Calculated properties

## rhombohedral F1 I1 N2 Sr4 (space group R-3m)
r2SCAN results
m_e*: 0.35 m_e

## cubic Ag1 Cr4 S8 Zn1 (space group F-43m)
PET-OMat-S (machine-learned potential) results
mean atomic volume: 18.4 A^3/atom

## rhombohedral Ba1 H3 In3 Ra2 Si3 (space group R3)
r2SCAN results
harmonic average of the effective mass of holes over crystal directions: 0.118 m_e
isotropic shear modulus μ (Hill approximation): 33.04 GPa
Young's modulus (Voigt–Reuss–Hill average): 79.38 GPa
C11: 109.5 GPa
C12: 28.41 GPa

## As3TeS2 (space group P-3m1)
rev-vdW-DF2 results
remark: doubtful: the gap is so narrow that the bands may be crossed or inverted
calculated smallest direct gap: 0.203 eV